Relaxed structures from a DFT study of Ti on Ge's site at the 90° Shockley partial in Ge (Fd-3m)

They can include metastable forms and reference structures, such as a clean host or a free molecule. Learned potentials proposed many of the starting structures, and made any amorphous part.

The defect in the dipole's cell (Ge575Ti), relaxed in r2SCAN:
576
Lattice="19.6782 -19.7375 0.0104 21.9969 19.7375 -0.0297 0 0 16.0607" pbc="T T T"
Ge 20.501 -16.856 0.023
Ge 22.783 -16.022 0.017
Ge 15.738 -13.556 0.017
Ge 22.692 -13.565 0.011
Ge 18.057 -12.733 0.016
Ge 24.971 -12.704 0.005
Ge 11.014 -10.285 0.016
Ge 18.026 -10.264 0.011
Ge 24.939 -10.264 -0.001
Ge 20.348 -9.447 0.006
Ge 20.381 -6.984 0.005
Ge 29.553 -6.26 -0.004
Ge 15.737 -6.153 0.001
Ge 22.707 -6.16 -0.002
Ge 8.611 -6.144 0.011
Ge 29.55 -3.833 -0.008
Ge 36.276 -3.755 0.015
Ge 8.526 -3.668 0.001
Ge 15.839 -3.684 0
Ge 22.819 -3.698 -0.002
Ge 31.857 -3.099 0.023
Ge 3.821 -2.88 0.026
Ge 18.213 -2.875 -0.002
Ge 18.535 -0.423 0.006
Ge 38.208 -0.429 0.028
Ge 1.117 0.415 0.047
Ge 7.674 2.915 -0.004
Ge 21.166 2.871 -0.002
Ge 35.516 2.854 0.022
Ge 14.363 3.018 0.013
Ge 23.517 3.697 0
Ge 37.827 3.713 0.001
Ge 16.666 3.766 -0.001
Ge 30.674 6.082 0.012
Ge 16.724 6.202 0.001
Ge 23.619 6.159 -0.003
Ge 19.028 7.01 -0.005
Ge 25.963 6.963 0.003
Ge 33.014 6.951 -0.005
Ge 25.988 9.435 -0.001
Ge 19.045 9.459 0
Ge 14.453 10.257 0.012
Ge 21.349 10.283 -0.007
Ge 28.32 10.253 0.011
Ge 14.418 12.691 0.04
Ge 21.308 12.741 -0.006
Ge 28.29 12.733 -0.002
Ge 16.695 13.537 0
Ge 23.615 13.563 -0.008
Ge 23.513 16.023 -0.006
Ge 18.859 16.848 0.001
Ge 3.485 -0.416 0.09
Ge 7.948 0.447 0.076
Ge 35.85 0.384 0.053
Ge 30.674 3.576 0.05
Ge 31.92 -0.698 0.298
Ge 13.928 0.641 0.273
Ge 11.607 0.648 1.304
Ge 11.046 3 1.84
Ge 12.2 -6.08 1.944
Ge 12.235 -3.576 1.876
Ge 34.501 -0.513 1.942
Ge 24.375 0.398 1.926
Ge 8.717 7.061 1.934
Ge 17.043 -16.844 2.033
Ge 19.34 -16.011 2.031
Ge 19.237 -13.552 2.022
Ge 26.124 -13.531 1.998
Ge 14.539 -12.752 2.025
Ge 21.541 -12.729 2.016
Ge 14.521 -10.267 2.013
Ge 21.508 -10.27 2.011
Ge 28.374 -10.255 1.977
Ge 30.689 -9.504 1.996
Ge 9.844 -9.435 2.028
Ge 16.856 -9.444 2.021
Ge 23.812 -9.436 2.009
Ge 30.672 -7.087 2.001
Ge 16.886 -6.969 2.021
Ge 23.845 -6.981 2.005
Ge 9.845 -6.925 2.014
Ge 19.23 -6.161 2.014
Ge 26.159 -6.163 1.994
Ge 5.028 -3.691 2.038
Ge 19.338 -3.695 2.016
Ge 26.263 -3.704 1.991
Ge 21.688 -2.871 2.001
Ge 28.587 -2.901 2.015
Ge 35.139 -2.908 2.017
Ge 7.351 -2.828 2.046
Ge 14.681 -2.815 1.985
Ge 29.265 -0.497 1.994
Ge 21.994 -0.418 1.983
Ge 17.498 0.425 2.034
Ge 39.343 0.427 2.006
Ge 31.893 2.706 2.039
Ge 4.263 2.885 2.019
Ge 17.726 2.882 2.01
Ge 24.687 2.852 1.988
Ge 27.091 3.62 1.986
Ge 34.24 3.64 2.015
Ge 20.049 3.707 2.005
Ge 6.509 3.765 1.981
Ge 13.276 3.897 1.994
Ge 27.146 6.107 1.993
Ge 34.206 6.126 2.004
Ge 20.15 6.165 2.002
Ge 13.301 6.301 2.005
Ge 29.508 6.904 2.034
Ge 15.609 7.038 2.007
Ge 22.472 6.993 2.001
Ge 29.517 9.415 2.014
Ge 15.607 9.467 2.016
Ge 22.501 9.456 2.002
Ge 17.898 10.288 2.005
Ge 24.824 10.275 2.001
Ge 17.853 12.734 2.006
Ge 24.793 12.743 2.002
Ge 20.142 13.561 2.001
Ge 27.114 13.577 2.004
Ge 20.034 16.012 1.997
Ge 22.316 16.848 1.997
Ge 21.996 19.31 2.011
Ge 32.946 -6.254 2.072
Ge 32.906 -3.819 2.107
Ge 15.183 -0.384 2.082
Ge 4.662 0.433 2.096
Ge 7.078 -0.357 2.2
Ti 31.888 0.189 2.569
Ge 11.742 -0.357 3.609
Ge 11.13 -2.764 3.911
Ge 25.44 -0.426 3.945
Ge 27.804 0.326 3.853
Ge 35.805 0.391 3.91
Ge 9.89 3.851 3.861
Ge 9.875 6.274 3.918
Ge 20.511 -16.848 4.038
Ge 22.791 -16.01 4.035
Ge 15.742 -13.563 4.03
Ge 22.693 -13.558 4.025
Ge 18.061 -12.738 4.03
Ge 24.981 -12.728 4.015
Ge 11.011 -10.295 4.034
Ge 18.03 -10.272 4.023
Ge 24.943 -10.283 4.012
Ge 20.351 -9.453 4.019
Ge 27.235 -9.464 3.992
Ge 13.34 -9.421 4.013
Ge 20.385 -6.991 4.015
Ge 27.24 -7.035 4.003
Ge 13.354 -6.917 3.988
Ge 29.551 -6.3 4.009
Ge 22.705 -6.161 4.01
Ge 8.682 -6.056 4.032
Ge 15.718 -6.125 4.026
Ge 29.582 -3.892 4.006
Ge 22.817 -3.703 4.002
Ge 36.294 -3.733 4.022
Ge 15.793 -3.645 4.032
Ge 8.667 -3.534 4.026
Ge 3.791 -2.889 4.034
Ge 18.189 -2.86 4.024
Ge 25.142 -2.878 3.991
Ge 3.464 -0.424 4.044
Ge 38.2 -0.427 3.98
Ge 1.133 0.425 4.023
Ge 20.887 0.417 4.021
Ge 28.22 2.771 4.02
Ge 14.299 2.907 3.977
Ge 21.179 2.872 4.006
Ge 35.512 2.863 4.002
Ge 7.623 3.015 4.015
Ge 16.611 3.712 4.012
Ge 23.531 3.694 3.991
Ge 37.83 3.707 4.008
Ge 16.702 6.166 4.012
Ge 23.631 6.162 3.999
Ge 33.009 6.936 4.017
Ge 19.011 6.987 4.007
Ge 25.979 6.969 3.994
Ge 12.163 7.068 4.01
Ge 19.035 9.44 4.005
Ge 12.153 9.486 4.014
Ge 26.007 9.451 4
Ge 14.46 10.261 4.025
Ge 21.339 10.271 4.008
Ge 28.345 10.288 4.009
Ge 14.433 12.688 4.047
Ge 21.299 12.73 4.007
Ge 28.338 12.787 4.005
Ge 16.701 13.553 4.011
Ge 23.603 13.552 4.006
Ge 23.493 16.011 4.003
Ge 18.88 16.854 4
Ge 31.784 -2.906 4.136
Ge 18.512 -0.408 4.079
Ge 14.039 0.446 4.061
Ge 30.68 3.489 4.087
Ge 30.677 6.028 4.055
Ge 8.046 0.626 4.304
Ge 31.092 -0.565 4.86
Ge 10.357 0.637 5.344
Ge 28.825 -0.677 5.824
Ge 10.924 2.978 5.87
Ge 19.328 -16.024 6.048
Ge 19.229 -13.564 6.041
Ge 26.125 -13.512 6.038
Ge 14.559 -12.734 6.036
Ge 21.533 -12.742 6.035
Ge 14.531 -10.256 6.018
Ge 21.494 -10.286 6.03
Ge 28.387 -10.26 5.994
Ge 23.796 -9.462 6.019
Ge 30.688 -9.463 6.029
Ge 9.839 -9.44 6.04
Ge 16.865 -9.441 6.027
Ge 16.895 -6.972 6.022
Ge 23.812 -7.017 6.02
Ge 30.683 -7.042 6.036
Ge 9.843 -6.935 6.037
Ge 19.238 -6.163 6.02
Ge 26.115 -6.217 6.01
Ge 12.192 -6.087 6.012
Ge 26.169 -3.785 6.01
Ge 5.01 -3.713 6.03
Ge 19.35 -3.701 6.017
Ge 12.22 -3.585 5.987
Ge 28.472 -3.063 5.998
Ge 21.699 -2.871 6.01
Ge 35.171 -2.901 6.034
Ge 7.312 -2.823 6.022
Ge 22.013 -0.42 6.011
Ge 34.899 -0.432 6.004
Ge 24.358 0.416 5.971
Ge 39.356 0.421 5.986
Ge 4.27 2.899 6.032
Ge 17.714 2.874 6.021
Ge 24.658 2.869 6.006
Ge 13.237 3.739 5.994
Ge 20.047 3.699 6.011
Ge 27.038 3.665 5.993
Ge 34.322 3.673 6.042
Ge 6.521 3.79 6.043
Ge 27.126 6.139 6.008
Ge 34.236 6.149 6.022
Ge 13.271 6.184 6
Ge 20.149 6.161 6.013
Ge 29.484 6.934 6.026
Ge 8.735 7.045 5.952
Ge 15.576 6.993 6.018
Ge 22.475 6.981 6.008
Ge 15.591 9.435 6.027
Ge 22.5 9.445 6.011
Ge 29.507 9.433 6.018
Ge 17.891 10.259 6.01
Ge 24.824 10.26 6.01
Ge 17.856 12.706 6.005
Ge 24.787 12.729 6.009
Ge 20.141 13.558 6.013
Ge 27.105 13.558 6.011
Ge 20.042 16.015 6.011
Ge 22.327 16.851 6.012
Ge 22.038 19.319 6.005
Ge 17.027 -16.853 6.051
Ge 32.971 -6.238 6.061
Ge 32.947 -3.807 6.086
Ge 14.635 -2.813 6.066
Ge 6.797 -0.385 6.133
Ge 4.492 0.431 6.075
Ge 17.331 0.43 6.089
Ge 32.005 2.79 6.144
Ge 14.903 -0.346 6.199
Ge 32.616 0.376 6.498
Ge 10.224 -0.391 7.625
Ge 10.848 -2.803 7.918
Ge 27.876 0.35 7.875
Ge 9.891 3.837 7.91
Ge 22.789 -16.018 8.05
Ge 22.698 -13.56 8.042
Ge 18.057 -12.733 8.049
Ge 24.976 -12.696 8.037
Ge 11.009 -10.294 8.049
Ge 18.023 -10.267 8.042
Ge 24.948 -10.254 8.03
Ge 13.346 -9.45 8.027
Ge 20.345 -9.449 8.037
Ge 27.25 -9.438 8.003
Ge 13.379 -6.962 8.002
Ge 20.374 -6.987 8.035
Ge 27.268 -6.999 8.016
Ge 15.734 -6.156 8.031
Ge 22.697 -6.165 8.028
Ge 29.576 -6.202 8.038
Ge 8.609 -6.143 8.041
Ge 29.611 -3.758 8.045
Ge 36.319 -3.792 8.012
Ge 8.523 -3.667 8.032
Ge 15.838 -3.686 8.03
Ge 22.8 -3.703 8.027
Ge 18.212 -2.876 8.025
Ge 25.13 -2.882 8.014
Ge 18.538 -0.424 8.03
Ge 25.481 -0.433 7.957
Ge 38.33 -0.432 8.018
Ge 20.878 0.418 8.004
Ge 36.025 0.385 7.99
Ge 28.207 2.811 7.983
Ge 7.673 2.915 8.027
Ge 21.165 2.872 8.022
Ge 14.365 3.017 8.042
Ge 23.515 3.697 8.016
Ge 37.831 3.713 8.04
Ge 16.669 3.764 8.026
Ge 30.651 6.088 8.037
Ge 16.726 6.201 8.024
Ge 23.618 6.159 8.021
Ge 9.867 6.259 7.961
Ge 33 6.937 8.024
Ge 12.167 7.031 8.001
Ge 19.031 7.01 8.021
Ge 25.963 6.963 8.02
Ge 25.986 9.435 8.023
Ge 12.161 9.451 8.005
Ge 19.046 9.46 8.023
Ge 28.32 10.249 8.03
Ge 14.457 10.258 8.033
Ge 21.352 10.28 8.02
Ge 21.31 12.738 8.021
Ge 28.289 12.731 8.023
Ge 16.716 13.511 8.012
Ge 23.616 13.56 8.02
Ge 23.513 16.021 8.022
Ge 18.89 16.838 8.022
Ge 20.508 -16.854 8.056
Ge 15.739 -13.559 8.05
Ge 31.92 -2.983 8.146
Ge 3.82 -2.881 8.054
Ge 3.489 -0.417 8.123
Ge 1.126 0.416 8.084
Ge 7.943 0.447 8.109
Ge 35.53 2.827 8.052
Ge 30.621 3.588 8.057
Ge 14.429 12.692 8.056
Ge 13.933 0.64 8.302
Ge 32.496 -0.658 8.744
Ge 11.611 0.646 9.332
Ge 34.782 -0.635 9.821
Ge 12.236 -3.575 9.906
Ge 11.048 2.998 9.869
Ge 26.125 -13.533 10.028
Ge 21.538 -12.733 10.047
Ge 14.502 -10.295 10.044
Ge 21.503 -10.276 10.041
Ge 28.376 -10.258 10.005
Ge 30.691 -9.509 10.022
Ge 23.805 -9.442 10.039
Ge 30.682 -7.094 10.025
Ge 23.83 -6.991 10.034
Ge 9.844 -6.924 10.044
Ge 19.219 -6.169 10.045
Ge 26.14 -6.176 10.023
Ge 12.199 -6.08 9.974
Ge 19.326 -3.701 10.047
Ge 26.226 -3.723 10.023
Ge 35.219 -3.026 10.043
Ge 21.673 -2.875 10.033
Ge 14.684 -2.814 10.016
Ge 28.765 -0.459 9.976
Ge 21.963 -0.419 10.02
Ge 24.326 0.408 9.971
Ge 39.355 0.421 10.049
Ge 17.73 2.883 10.04
Ge 24.66 2.86 10.02
Ge 34.171 3.53 10.04
Ge 27.054 3.644 10.016
Ge 20.055 3.707 10.036
Ge 6.508 3.763 10.013
Ge 13.278 3.894 10.022
Ge 27.132 6.125 10.025
Ge 34.16 6.054 10.029
Ge 20.152 6.167 10.033
Ge 13.304 6.298 10.032
Ge 15.613 7.031 10.032
Ge 22.475 6.99 10.032
Ge 8.717 7.059 9.963
Ge 29.508 9.428 10.041
Ge 15.614 9.458 10.035
Ge 22.5 9.454 10.033
Ge 17.904 10.282 10.033
Ge 24.824 10.271 10.032
Ge 17.862 12.725 10.035
Ge 24.79 12.741 10.034
Ge 20.149 13.556 10.032
Ge 27.112 13.573 10.034
Ge 20.044 16.006 10.029
Ge 22.323 16.846 10.03
Ge 17.048 -16.851 10.066
Ge 19.342 -16.014 10.064
Ge 19.236 -13.557 10.053
Ge 14.505 -12.793 10.054
Ge 16.841 -9.462 10.051
Ge 9.839 -9.434 10.057
Ge 16.875 -6.982 10.051
Ge 32.969 -6.301 10.107
Ge 32.959 -3.883 10.138
Ge 5.024 -3.694 10.069
Ge 28.537 -2.923 10.052
Ge 7.347 -2.829 10.077
Ge 15.191 -0.384 10.113
Ge 4.652 0.43 10.135
Ge 17.51 0.425 10.065
Ge 31.703 2.767 10.13
Ge 4.263 2.883 10.051
Ge 29.491 6.925 10.06
Ge 22.004 19.308 10.052
Ge 7.072 -0.359 10.235
Ge 31.047 0.366 10.37
Ge 11.746 -0.356 11.638
Ge 11.13 -2.764 11.94
Ge 35.746 0.349 11.924
Ge 9.89 3.846 11.89
Ge 9.874 6.269 11.946
Ge 24.976 -12.735 12.045
Ge 24.936 -10.292 12.041
Ge 20.343 -9.461 12.048
Ge 27.228 -9.477 12.02
Ge 13.336 -9.424 12.041
Ge 27.226 -7.051 12.028
Ge 20.375 -6.999 12.045
Ge 13.353 -6.92 12.017
Ge 29.536 -6.328 12.023
Ge 22.694 -6.168 12.04
Ge 29.557 -3.925 12.029
Ge 22.797 -3.71 12.035
Ge 25.117 -2.888 12.025
Ge 25.35 -0.43 12.012
Ge 38.159 -0.438 12.002
Ge 27.663 0.373 11.976
Ge 35.486 2.825 12.024
Ge 14.301 2.908 12.008
Ge 21.178 2.873 12.045
Ge 7.623 3.011 12.046
Ge 16.614 3.713 12.043
Ge 23.531 3.694 12.038
Ge 37.808 3.686 12.029
Ge 16.703 6.167 12.043
Ge 23.63 6.163 12.038
Ge 32.999 6.929 12.044
Ge 19.012 6.988 12.041
Ge 25.977 6.969 12.038
Ge 12.163 7.059 12.037
Ge 19.033 9.443 12.043
Ge 12.155 9.475 12.039
Ge 26.005 9.452 12.038
Ge 21.339 10.271 12.043
Ge 28.343 10.291 12.044
Ge 21.297 12.73 12.045
Ge 28.336 12.789 12.038
Ge 23.601 13.551 12.041
Ge 23.49 16.01 12.041
Ge 18.892 16.848 12.038
Ge 20.509 -16.854 12.072
Ge 22.788 -16.015 12.067
Ge 15.727 -13.582 12.056
Ge 22.689 -13.564 12.055
Ge 18.048 -12.75 12.057
Ge 11.008 -10.299 12.059
Ge 18.022 -10.283 12.052
Ge 8.681 -6.054 12.062
Ge 15.716 -6.127 12.057
Ge 36.327 -3.775 12.077
Ge 15.793 -3.645 12.064
Ge 8.667 -3.533 12.056
Ge 31.788 -3.033 12.136
Ge 3.789 -2.892 12.07
Ge 18.189 -2.861 12.058
Ge 3.451 -0.428 12.087
Ge 18.515 -0.408 12.119
Ge 1.113 0.418 12.076
Ge 14.043 0.446 12.091
Ge 20.891 0.417 12.073
Ge 28.163 2.806 12.062
Ge 30.645 6.087 12.1
Ge 14.47 10.225 12.053
Ge 14.454 12.641 12.074
Ge 16.715 13.521 12.055
Ge 30.598 3.585 12.16
Ge 8.047 0.622 12.335
Ge 31.192 -0.684 12.599
Ge 10.36 0.636 13.373
Ge 28.936 -0.66 13.772
Ge 10.925 2.977 13.9
Ge 14.529 -10.259 14.046
Ge 28.381 -10.271 14.022
Ge 23.794 -9.464 14.047
Ge 23.812 -7.015 14.047
Ge 26.116 -6.212 14.034
Ge 12.193 -6.086 14.041
Ge 26.174 -3.775 14.033
Ge 12.221 -3.584 14.016
Ge 28.476 -3.041 14.007
Ge 21.699 -2.872 14.05
Ge 39.273 0.405 14.041
Ge 13.237 3.739 14.025
Ge 20.046 3.7 14.048
Ge 34.23 6.147 14.048
Ge 13.27 6.184 14.032
Ge 20.147 6.162 14.048
Ge 8.732 7.036 13.981
Ge 22.473 6.982 14.046
Ge 22.499 9.446 14.047
Ge 24.823 10.261 14.047
Ge 24.786 12.729 14.044
Ge 27.105 13.557 14.045
Ge 17.011 -16.861 14.075
Ge 19.317 -16.031 14.074
Ge 19.222 -13.57 14.068
Ge 26.122 -13.518 14.067
Ge 14.554 -12.738 14.062
Ge 21.527 -12.746 14.063
Ge 21.491 -10.288 14.058
Ge 30.683 -9.483 14.052
Ge 9.84 -9.439 14.068
Ge 16.863 -9.444 14.057
Ge 30.673 -7.067 14.051
Ge 16.895 -6.974 14.053
Ge 9.844 -6.934 14.065
Ge 32.976 -6.307 14.078
Ge 19.237 -6.164 14.053
Ge 32.948 -3.895 14.078
Ge 5.01 -3.714 14.064
Ge 19.349 -3.702 14.052
Ge 35.151 -2.93 14.06
Ge 7.313 -2.825 14.053
Ge 14.636 -2.812 14.097
Ge 34.857 -0.465 14.054
Ge 22.02 -0.421 14.073
Ge 4.494 0.428 14.108
Ge 17.329 0.432 14.125
Ge 24.37 0.413 14.067
Ge 31.982 2.812 14.133
Ge 4.269 2.896 14.063
Ge 17.713 2.876 14.055
Ge 24.661 2.868 14.057
Ge 27.041 3.662 14.07
Ge 34.311 3.67 14.059
Ge 6.52 3.786 14.073
Ge 27.127 6.139 14.058
Ge 15.577 6.988 14.053
Ge 29.477 6.956 14.084
Ge 15.593 9.428 14.067
Ge 29.503 9.447 14.061
Ge 17.889 10.259 14.054
Ge 17.852 12.707 14.061
Ge 20.136 13.561 14.052
Ge 20.036 16.021 14.057
Ge 22.32 16.852 14.053
Ge 21.985 19.316 14.054
Ge 6.799 -0.387 14.165
Ge 14.901 -0.345 14.232
Ge 32.544 0.383 14.259
Ge 10.227 -0.391 15.654
Ge 10.85 -2.803 15.948
Ge 9.891 3.838 15.941
Ge 27.239 -9.458 16.031
Ge 13.381 -6.958 16.031
Ge 27.245 -7.023 16.042
Ge 25.153 -2.873 16.047
Ge 25.611 -0.438 16.008
Ge 28.101 0.279 15.975
Ge 20.873 0.419 16.048
Ge 28.268 2.769 16.028
Ge 9.866 6.259 15.992
Ge 12.165 7.032 16.033
Ge 12.156 9.452 16.039
Ge 13.352 -9.444 16.056
